Calculated properties

| Formula | Space group | System | Method | Remark | Electron band mass [m₀] |
|---|---|---|---|---|---|
| Ga2BPAs2 | No. 44 | biaxially strained by +3% in the (001) plane, cell otherwise fixed | DFT (r2SCAN) | - | 0.28 |
| Cs5AgO2Te | P4/mmm | - | DFT-PBEsol | - | 0.48 |
| Cs2MgSiTeSe3 | No. 8 | - | DFT (LDA) | doubtful | 0.57 |
| CdAg2GeTe3Se | No. 8 | - | HLE17 | doubtful: the gap is so narrow that the bands may be inverted | 0.08 |
| PdCaO3 | No. 194 | P = 4 GPa | DFT (r2SCAN) | - | 0.88 |
| BaSr2AsPO8 | No. 160 | - | DFT-PBEsol | - | 0.48 |
| C14H24Sn2 | C2/m | - | r2SCAN+rVV10+SOC | doubtful | 2.50 |
| strontium pyrotantalate | No. 36 | uniaxial [010] strain of -1.5% | DFT (r2SCAN) | - | 0.80 |
| Cs2SiH6 | No. 225 | uniaxial [001] strain of +2% | hybrid DFT (HSE06) | - | 0.43 |
| GaAuCl4 | No. 2 | - | rev-vdW-DF2 | - | 0.62 |
| ordered Ba0.5Sr0.5Se0.75Te0.25 | No. 139 | P = 4 GPa | DFT (r2SCAN) | - | 0.37 |
| BeCd2S2Se | No. 44 | - | DFT (LDA) | - | 0.15 |